The (02-21) face of rhombohedral Tl3Sb3O11 in R-3, no. 148 was studied in r2SCAN (remark: perhaps lowered by a distortion), where its γ_surf equals 1.05 J/m².

Within PBEsol, the (11-21) surface of CaNi3B2 in P6/mmm (no spin) is found to have a γ_surf of 1.77 J/m².

The (1 0 0) face of orthorhombic Mn3Fe in Pmmm, no. 47 was studied in r2SCAN, where its γ_surf equals 1.79 J/m².

Within r2SCAN, the (0 0 1) face of tetragonal Ni13Pd5In6N4 in P4/mmm, no. 123 (spin-paired calculation) is found to have a γ_surf of 1.28 J/m².

The (1 0 4) face of tetragonal Cd14SnTe16 in P-42m, no. 111 was studied in r2SCAN+rVV10 (remark: may be polar), where its γ_surf equals 0.42 J/m².

Within r2SCAN, the (1 0 0) face of tetragonal cesium azide in I4/mcm, no. 140 is found to have a γ_surf of 0.17 J/m².

The (10-11) surface of Ta2Ru4SnGe in P-3m1 was studied in r2SCAN, where its γ_surf equals 1.93 J/m².

Within r2SCAN, the (1 0 -1) face of monoclinic Th2HfTaON5 in Pc, no. 7 is found to have a γ_surf of 1.79 J/m².